Calculated properties

Compound; System; Theory; Remark; ²H quadrupole coupling constant C_Q [MHz]; Quadrupolar asymmetry parameter η_Q
amorphous InGaZnO4; "H atom (of a hydroxyl; nearest O at 1.016 and 1.55 Å; its O has Zn at 1.94 Å (which has 4 O), In at 2.15 Å (5 O), In at 2.30 Å (5 O)) at interstitial H (charge +1; as a hydroxyl; nearest metals In at 2.5 Å, Ga at 2.5 Å, Zn at 2.5 Å, In at 2.5 Å and In at 3.0 Å)"; r2SCAN meta-GGA; "such values missed their lab check, which had only other elements; a learned potential made the glass"; 0.155; 0.12